Calculated properties

Ge(110) with one F on each top Ge atom, etch step (*Ge)(*GeF)2GeF + F(g) → (*GeF)2GeF2 + *Ge• (F• breaking the Ge-Ge back bond), 1.36 nm² cell / r²SCAN+rVV10 / change in zero-point energy from the separated reactants to the product 0.04 eV
amorphous InGaO_x (In/Ga = 1/1), Ga atom (neighbours O at 1.83, 1.83, 1.85 and 1.85 Å; nearest metal Ga at 3.09 Å), defect-free, quenched sample 5 / r2SCAN meta-GGA (remark: not checked against measurements; a learned potential made the glass) / initial-state Ga 1s core-level binding energy shift relative to the Ga average in the defect-free film -0.10 eV
β-Ga$_{2}$O$_{3}$, magnesium–indium defect pair (Mg$_{\mathrm{Ga}}$–In$_{\mathrm{Ga}}$), charge -1, on the Ga site with 6 O at 1.94 to 2.07 Å, atom: O with 2 Ga at 1.84 to 2.01 Å, 1 Mg at 2.07 Å and 1 In at 2.17 Å, 2.1 Å from the defect / HSE06 ΔSCF on r²SCAN geometries (remark: such values missed their lab check) / ΔE$_{B}$(O 1s) relative to the same site in the perfect lattice -0.72 eV / O 1s binding energy minus its site-averaged value in the defect-free lattice -0.62 eV
zinc blende GaAs, vacancy–boron defect pair (V$_{\mathrm{Ga}}$–B$_{\mathrm{Ga}}$), charge 0, spin 3/2, about Cs symmetry, nucleus: As with 4 Ga at 2.45 to 2.47 Å, 7.27 Å from the atom with the most spin, mean of 2 alike / HSE06 hybrid DFT (remark: the ground state is unsure) / ∫(ρ↑ − ρ↓) dV over the atom's Voronoi cell 0.041 electrons / s contribution to the site's PAW-sphere spin magnetisation 0.002 electrons / integrated p spin density inside the atomic PAW sphere 0.022 electrons
amorphous In-Ga oxide (In:Ga = 2:1), O atom (neighbours Ga at 1.81 Å (which has 4 O), Ga at 1.90 Å (4 O), In at 2.13 Å (6 O); 3.4 Å from the defect) at an O vacancy (charge 0; the missing O was bonded to 1 In and 2 Ga; nearest metals In at 1.5 Å, Ga at 1.9 Å, In at 3.2 Å, Ga at 3.2 Å and Ga at 3.4 Å) / r²SCAN with a full core hole (remark: such values missed their lab check; a learned potential made the glass; includes a lasting rearrangement of the glass) / defect-induced shift of the same atom's O K-edge onset 0.51 eV / O K-edge XANES centroid shift (same atom, with defect minus without) -0.09 eV
WNi$_{4}$ (I4/m) / r²SCAN + spin-orbit coupling (remark: not checked against measurements) / a-axis ρ₀λ figure of merit in the constant-mean-free-path approximation 15.9 ×10⁻¹⁶ Ω m² / ρ₀λ product along c (constant mean free path approximation) 8.85 ×10⁻¹⁶ Ω m² / ρλ averaged over directions at constant λ 12.6 ×10⁻¹⁶ Ω m²
hydroxylated hexagonal La$_{2}$O$_{3}$(0001) at a coverage of 10.0 OH per nm², band of the bend of OH bonded to three La (mixed with the antisymmetric La-O stretch of OH bonded to three La; the 5th highest in wavenumber of 6 such; 6 modes per cell), 1.2 nm² cell / rev-vdW-DF2 (remark: not checked against measurements; one of several forms of this termination) / infrared intensity I$_{⊥}$ (per cell, field perpendicular to the surface plane) 17 km/mol
porous organosilicate glass (SiCOH) with two methyl groups to three Si (modelled as Si27C18O45H54), reaction Si-O + CH3OH → Si-OCH3 + H-O of one molecule with one Si-O bond, at one 1.61 Å bond picked for a low transition state, with the attacked Si bonded to 4 O, and the leaving O to 2 Si at an angle of 148° to the bond, at the transition state / r²SCAN+rVV10 (remark: the glass is a bond-switching model) / Bader charge on the attacked Si atom 3.27 e / Bader effective charge of the departing O atom -1.55 e / net atomic charge of the molecule's O from Bader analysis -1.34 e / transferred-H Bader charge 0.66 e